DFT results

GGA-PBE run on monoclinic PdNi7Ge7Si [Pm], +0.8% isotropic strain within the (001) plane finished: unit cell dimension a = 5.426 Å, lattice parameter b = 3.536 Å, unit cell dimension c = 11.70 Å, density = 7.798 g/cm³, nearest-neighbor distance averaged over all atoms = 2.369 Å, shortest Ni nearest-neighbour distance = 2.296 Å
PET-MAD-S 1.6 (machine-learned potential) run on tetragonal W4NS [I-4m2] finished: volume per atom = 14 Å^3/atom